DFT results

We ran HSE06 on a (10-10)-oriented film of Rb2LiCrI6 (film thickness ~14 Å, plane indexed on the ordered lattice, Cl replacing the outermost I atoms) and found that its largest spin moment on one atom is 3.025 μB.